crystal	symmetry	case	theory	result
InIr3	I4/mmm	-	PBEsol	softest optical mode frequency at q = 0 (negative if unstable) 120.3 cm-1; ρph(300 K) in the ab plane 30.09 μΩ-cm; phonon-limited electrical resistivity ρc at 300 K 65.59 μΩ-cm; electron-phonon coupling constant λ 0.346; conduction-electron mean free path at 300 K 7.112 nm
S2Ti	P63mc	-	rVV10	softest optical mode frequency at q = 0 (negative if unstable) 24.81 cm-1
BiHfTi2	P4/mmm	fixed Ti2TaBi cell	r²SCAN	softest optical mode frequency at q = 0 (negative if unstable) 108.7 cm-1
Cu4LiZr	F-43m	-	PET-OMAD-S (machine-learned potential)	softest optical mode frequency at q = 0 (negative if unstable) 107.5 cm-1